Computed values

| Compound | Symmetry | Functional | Remark | Result |
|---|---|---|---|---|
| (100) CsF₂O₂P surface | Pnma, orthorhombic | r2SCAN | - | specific surface energy 0.15 J/m^2 |
| ordered Ga₀.₅Al₁.₅O₃ | R3, rhombohedral | r2SCAN+U, of the electrons alone, at long wavelengths | - | Δn 0.015; refractive index 1.811 |
| Mg30FeNbO32 | P4/mmm | r2SCAN+U | the magnetic order is undecided | largest site-resolved magnetic moment 3.44 μB; magnetisation μ0M 0.02 T; energy change from FM to the most stable non-FM ordering -3 meV per magnetic atom |
| O₅STe | P-1, triclinic | r2SCAN | - | mass density 4.12 g/cm³; formation energy with respect to competing phases -14 meV per atom; cohesive energy of the solid 3.98 eV/atom |